Simulation summary

- TiAl3 (space group R-3m), neutral Ti vacancy, 36-atom cell: hybrid DFT (HSE06) D(E) averaged from about 0.4 eV below to about 0.4 eV above EF 0.377 states/eV per atom
- Ni₉Fe₂Ta (space group P4/mmm, No. 123), Ta(Fe)⁰, 48-atom cell: DFT (PBEsol) D(E) averaged from about 0.4 eV below to about 0.4 eV above EF 0.709 states/eV per atom, spin polarization near the Fermi level -50.42 %, net μ_spin per cell 33.28 Bohr magnetons, maximum local spin moment 3.058 Bohr magnetons
- ZrSnSSe3 (space group P1): optPBE-vdW D(E) averaged from about 0.4 eV below to about 0.4 eV above EF 0.321 states/eV per atom
- Ti₄Hf₃N₇ (space group R-3m, No. 166), H(N) (site 4 of 4), 14.3% H: DFT (PBEsol) D(E) averaged from about 0.4 eV below to about 0.4 eV above EF 0.391 states/eV per atom
- PdMg₃ (space group P6₃cm, No. 185), Pd(Mg)⁰ (site 4 of 4), 24-atom cell: DFT (r2SCAN) D(E) averaged from about 0.4 eV below to about 0.4 eV above EF 0.405 states/eV per atom
- IrMg₄Ca (space group Pmma, No. 51): optB88-vdW D(E) averaged from about 0.4 eV below to about 0.4 eV above EF 0.497 states/eV per atom
- Ba4Au5Ge3 (space group Cm), neutral Ba vacancy (next to 6 Au, 1 Ba and 6 Ge), 36-atom cell: hybrid DFT (HSE06) D(E) averaged from about 0.4 eV below to about 0.4 eV above EF 0.322 states/eV per atom
- Ag₅Y₂Mg (space group I4/mmm, No. 139): hybrid DFT (HSE06) D(E) averaged from about 0.4 eV below to about 0.4 eV above EF 0.437 states/eV per atom
- L12 Pt3In (space group Pm-3m), Ti substituting for In, 1 in 8: r²SCAN+SOC D(E) averaged from about 0.4 eV below to about 0.4 eV above EF 0.608 states/eV per atom
- Sn₂Al₃RhLa₃ (space group P31m, No. 157), In(Sn), 1 in 6: DFT (r2SCAN) D(E) averaged from about 0.4 eV below to about 0.4 eV above EF 0.442 states/eV per atom
- Ca2Pd4Ga3Si (space group P-4m2): optB88-vdW D(E) averaged from about 0.4 eV below to about 0.4 eV above EF 0.470 states/eV per atom
- Pb₂Al₂PdNi (space group P-4m2, No. 115): DFT (PBEsol) D(E) averaged from about 0.4 eV below to about 0.4 eV above EF 0.337 states/eV per atom, ΔH_mix relative to NiAlPb (F-43m) and PdAlPb (F-43m) 1.504 meV/atom
- Zn₂Ca₂Sr₅Ba₃ (space group Imm2, No. 44): r²SCAN+SOC D(E) averaged from about 0.4 eV below to about 0.4 eV above EF 1.110 states/eV per atom, ΔH_mix relative to Ba₄CaZn (P4/mmm) and Sr₄CaZn (P4/mmm) -3.639 meV/atom
- Al₂Pt₂Ba (space group Cmme, No. 67), Zn(Al) (4-fold site), 1 in 12: DFT (PBEsol) D(E) averaged from about 0.4 eV below to about 0.4 eV above EF 0.548 states/eV per atom
- YbRu2Si2 (space group I4/mmm), neutral Ru vacancy, 25-atom cell: HISS (remark: doubtful) D(E) averaged from about 0.4 eV below to about 0.4 eV above EF 0.344 states/eV per atom
- ZnCu₃Ca₂ (space group P6₃/mmc, No. 194): SOGGA D(E) averaged from about 0.4 eV below to about 0.4 eV above EF 0.545 states/eV per atom
- SrPdMnGe2 (space group I-4m2), neutral Mn-on-Pd antisite, 25-atom cell: mBEEF D(E) averaged from about 0.4 eV below to about 0.4 eV above EF 0.415 states/eV per atom, maximum local spin moment 3.940 Bohr magnetons
- Sr2FeTaO6 (space group Fm-3m), P substituting for O, 1 in 24: DFT (PBEsol) (remark: not the ground state; doubtful: the moment doesn't fit the electron count, so bands are partly filled on this k-mesh) D(E) averaged from about 0.4 eV below to about 0.4 eV above EF 0.184 states/eV per atom, spin polarization near the Fermi level -30.38 %, net μ_spin per cell 18.67 Bohr magnetons, maximum local spin moment 3.837 Bohr magnetons
- SnSi₅C₄Ge₂ (space group Pmm2, No. 25): DFT (r2SCAN) D(E) averaged from about 0.4 eV below to about 0.4 eV above EF 0.105 states/eV per atom
- MoTiSeTe₃ (space group P-1, No. 2): hybrid DFT (HSE06) D(E) averaged from about 0.4 eV below to about 0.4 eV above EF 0.374 states/eV per atom
- AgBa₂ (space group P-3m1, No. 164), Cd(Ag), 1 in 9: DFT (r2SCAN) D(E) averaged from about 0.4 eV below to about 0.4 eV above EF 1.049 states/eV per atom
- Zn₇AuPt₂ (space group P3m1, No. 156), Ni(Pt) (8-fold site), 1 in 6: DFT (PBEsol) D(E) averaged from about 0.4 eV below to about 0.4 eV above EF 0.319 states/eV per atom
- GaZnRu₂Sc₄ (space group R-3m, No. 166): HSE12 D(E) averaged from about 0.4 eV below to about 0.4 eV above EF 0.380 states/eV per atom
- GaIn₄Hf₂ (space group P4/mbm, No. 127), In(Hf)⁰, 28-atom cell: DFT (PBEsol) D(E) averaged from about 0.4 eV below to about 0.4 eV above EF 0.480 states/eV per atom
- Ru₅Mo (space group P-6m2, No. 187), W(Mo), 25% W: HSEsol D(E) averaged from about 0.4 eV below to about 0.4 eV above EF 0.684 states/eV per atom
- Pd2In3 (space group P-3m1), Sb substituting for In (11-fold site), 1 in 18: HISS (remark: doubtful) D(E) averaged from about 0.4 eV below to about 0.4 eV above EF 0.236 states/eV per atom
- Al4BN2As3 (space group Cm): TM D(E) averaged from about 0.4 eV below to about 0.4 eV above EF 0.149 states/eV per atom
- Mo₃Se₃I (space group R-3, No. 148), V(Mo)⁰, 28-atom cell: r²SCAN+SOC (remark: doubtful: the average over energy may be far from the value at the Fermi level itself, and can even change the other way) D(E) averaged from about 0.4 eV below to about 0.4 eV above EF 0.407 states/eV per atom
- cubic NbC, Mg(Nb), 1 in 16: hybrid DFT (HSE06) D(E) averaged from about 0.4 eV below to about 0.4 eV above EF 0.307 states/eV per atom
- Mo3Ge4Si2 (space group C2/m), neutral Mo vacancy (next to 5 Ge and 5 Si), 27-atom cell: HISS D(E) averaged from about 0.4 eV below to about 0.4 eV above EF 0.091 states/eV per atom
- La3Al2Ga2 (space group Immm): SG4 D(E) averaged from about 0.4 eV below to about 0.4 eV above EF 0.963 states/eV per atom, ΔH_mix relative to La₃Ga₄ (Immm) and La₃Al₄ (Immm) 0.382 meV/atom
- CoRhTa₄ (space group P4/mcc, No. 124): optPBE-vdW D(E) averaged from about 0.4 eV below to about 0.4 eV above EF 0.872 states/eV per atom